When HfPt2S3Se3 in Cm is calculated with rVV10, the formation energy from the elements is -0.7 eV/atom.
We ran DFT-LDA on Y3Cu in No. 123 (remark: doubtful: it includes the strain energy of another functional's geometry) and found that its formation energy from the elements is 0.0 eV/atom.
We ran DFT (PBEsol) on Ni2AgCu5 in No. 25 and found that its formation energy from the elements is 0.1 eV/atom.
When Rh2PdSn in I4/mmm is calculated with mBEEF (remark: doubtful: it includes the strain energy of another functional's geometry), the formation energy from the elements is -0.3 eV/atom.